KH4F5 (I41/a): theory against experiment

Lattice constant c. Calculations give 12.95 Å with DFT (PBEsol). Experiment gives 13.227 Å (scheelite type, single crystal, single-crystal X-ray diffraction).

Density. Calculations give 1.93 g/cm³ with r2SCAN+rVV10, 1.67 g/cm³ with DFT (PBE) and 1.86 g/cm³ with r2SCAN meta-GGA. In the lab it is 1.7 g/cm³ (scheelite type, single crystal, X-ray density, single-crystal X-ray diffraction).

Lattice constant a. Calculations give 6.37 Å with HSE06 hybrid DFT and 6.276 Å with DFT (PBEsol). Experiment gives 6.384 Å (scheelite type, single crystal, single-crystal X-ray diffraction).